Ba₄RhSe (C2/m, no. 12) by r²SCAN+rVV10 -> net moment 0.15 μB/atom
Ba4Cu (Cmce) by r²SCAN+rVV10 -> net moment 0.11 μB/atom
Ti₅Se₈ (C2/m, no. 12) by r2SCAN -> net moment 0.00 μB/atom
ε-Fe2N (P-31m) by r2SCAN -> net moment 0.63 μB/atom; vs observed: Fe2N (ζ, Pbcn): saturation moment per atom = 0.033 μB (0 K)
W₁₇O₄₇ (P2/m, no. 10) by r²SCAN+U -> net moment 0.03 μB/atom
2H-CrSe₂ by r²SCAN+rVV10 -> net moment 0.00 μB/atom
NaTcCl₅ (C2/c, no. 15) by r²SCAN+rVV10 -> net moment 0.00 μB/atom
Chevrel-phase BaMo₆S₈ by r2SCAN -> net moment 0.13 μB/atom
La₂Mo₂O₇ (Pnnm, no. 58) by r²SCAN+U -> net moment 0.00 μB/atom
Sr₂CuFeO₃S (P4/nmm, no. 129) by r2SCAN -> net moment 0.00 μB/atom
2H-AgNiO₂ (P6₃/mmc, no. 194) by r²SCAN+U -> net moment 0.25 μB/atom
BaMo₂(PO₄)₃ (R-3c, no. 167) by r2SCAN -> net moment 0.28 μB/atom
alpha-Cu2P2O7 (C2/c) by r2SCAN -> net moment 0.00 μB/atom
MnNb₃O₆ (C2/m, no. 12) by r²SCAN+U -> net moment 0.00 μB/atom
Ti₃MnFe₂ (P4/mmm, no. 123) by r2SCAN -> net moment 0.10 μB/atom
ZrVO₄ (P2/c, no. 13) by r²SCAN+U -> net moment 0.00 μB/atom
In₈IrO₈ (Fm-3m, no. 225) by r2SCAN -> net moment 0.06 μB/atom
Cu₃Fe₄V₆O₂₄ (P1, no. 1) by r²SCAN+U -> net moment 0.03 μB/atom
MnF₄ (Cmce, no. 64) by r²SCAN+U+rVV10 -> net moment 0.00 μB/atom
CuPdF5 (C2/c) by r²SCAN+rVV10 -> net moment 0.29 μB/atom
VWO4 (Cmmm) by r²SCAN+U -> net moment 0.50 μB/atom
CuCrP2S6 (P21/c) by r²SCAN+rVV10 -> net moment 0.00 μB/atom
CuSnF₆ (P-1, no. 2) by r2SCAN -> net moment 0.00 μB/atom
CrO(PO₄) (P4/n, no. 85) by r²SCAN+U+rVV10 -> net moment 0.14 μB/atom
layered perovskite Sr2RuO4 (I4/mmm) by r2SCAN -> net moment 0.29 μB/atom
NbP₂S₆ (P1, no. 1) by r²SCAN+rVV10 -> net moment 0.11 μB/atom
YbRh2Si2 (I4/mmm) by r2SCAN -> net moment 0.05 μB/atom
SrPu₃Br₈ (R-3m, no. 166) by r²SCAN+rVV10 -> net moment 1.50 μB/atom
Mo₄O₁₁ (Pc, no. 7) by r²SCAN+U -> net moment 0.00 μB/atom
Cu₂PuBr₈ (C2/m, no. 12) by r²SCAN+rVV10 -> net moment 0.36 μB/atom
Ba₄MnGa₂S₆F₄ (Cmce, no. 64) by r2SCAN -> net moment 0.00 μB/atom
BaMo(PO4)2 (P-1) by r²SCAN+U -> net moment 0.00 μB/atom